First-principles data

[r2SCAN+rVV10] adsorbed CF3 on bare Co(0001), coverage 1.19 per nm², intact: length of the shortest adsorbate-to-surface C-Co bond = 1.96 Å, maximum adsorption-induced C–F bond length change = 0.112 Å
[rev-vdW-DF2] CH3N(C)CH2CH2N(C)CH2(ads) on CoAl(110) with Al/Co termination: d(C_ads–Co_surf), shortest = 1.83 Å, d(C_ads–Al_surf), shortest = 2.23 Å, largest C-N bond length inside the adsorbate = 1.48 Å, carbon–carbon bond length in the adsorbate = 1.54 Å